DFT results

Within transition-state theory on optB88-vdW//r2SCAN+rVV10 (no better than guessing on published processes), the initial uptake of MoOCl4 after the inhibitor bis(dimethylamino)dimethylsilane (100 Pa; a layer with a one-molecule gap in each cell wherever it stays) on bare TiN(100) versus amorphous SiO2 with 4.1 OH per nm² (precursor at 10 Pa) (remark: r2SCAN+rVV10 missed its lab check on sticking probabilities; first steps on ideal surfaces, not a film's selectivity; one patch of a glass that a learned potential made; the slab has a lower form; this approach missed its lab check on selectivity) is found to have a log10 of the uptake rate on TiN(100) over that on SiO2 (250 °C) of 4.8.